[r2SCAN+U] monoclinic wolframite-type copper(II) tungstate: shear modulus = 59 GPa, E = 156 GPa
[r2SCAN+rVV10] Pb5O4 (F-43m): theoretical E_gap = 0.00 eV
[r²SCAN] Cu5MoO4 (P4/mmm): mean atomic volume = 12.7 A^3/atom
[derived from the RPA on the spins' coupling (on r2SCAN+U's orbitals)] Sr3Cr2O6 (I4/mmm) (remark: too small to rank the orders): RPA stabilization energy of the lowest antiferro- or ferrimagnetic order over FM = 1 meV per magnetic atom
[r2SCAN+U] CuZnO2 (C2/m): stabilisation energy of spiral magnetic order with respect to the lowest-energy collinear order = 0.9 meV per magnetic atom, magnitude of the spin-spiral wave vector q = 277 ° per nm, spin-spiral period length 2π/q = 13 Å, canting angle from collinear alignment of the spin spiral's closest spins that rotate relative to each other = 79 degrees
[HSE06] RuPS3 (C2/m): theoretical E_gap = 1.36 eV
[r2SCAN+rVV10] ZnSn2SiO5 (I4mm): mean atomic volume = 12.8 A^3/atom
[r²SCAN] Hf3Au4In5 (P-43m), temperature: 940, phases: both: crystal volume V at T = 940 K from ab initio MD = 23.40 A^3/atom
[r²SCAN] Li5AlSe4 (P-42m): density = 3.16 g/cm3, ΔE vs. competing phases = 89 meV atom⁻¹, cohesive energy (E_coh) = 3.43 eV/atom
[r2SCAN+U+rVV10] FeNbO2F4 (P1): density = 4.06 g/cm3, ΔE vs. competing phases = 38 meV atom⁻¹
[HSE06] MnVSiO5 (Cc): maximum local magnetic moment = 4.14 μB, Js = 0.00 T, ferromagnetic stabilization energy relative to the lowest competing magnetic order = -45 meV per magnetic atom
[r²SCAN] Sc5Pt2Bi (I4/mcm): density = 7.90 g/cm3, ΔE vs. competing phases = 38 meV atom⁻¹, cohesive energy (E_coh) = 5.18 eV/atom, N(EF) = 0.92 per eV per atom
[r²SCAN] Zr3PbC2 (P6_3/mmc), without spin polarization: heat of formation = -0.90 eV/atom
[r²SCAN] Mg3NbO5 (P321): mean atomic volume = 10.5 A^3/atom
[r2SCAN+rVV10] MgMn2Rh2P4 (P2_1/m): density = 5.85 g/cm3, ΔE vs. competing phases = 103 meV atom⁻¹, cohesive energy (E_coh) = 4.48 eV/atom, N(EF) = 0.33 per eV per atom
[r²SCAN] Ti2CuZn3 (P6_3/mmc): shear modulus = 76 GPa, E = 189 GPa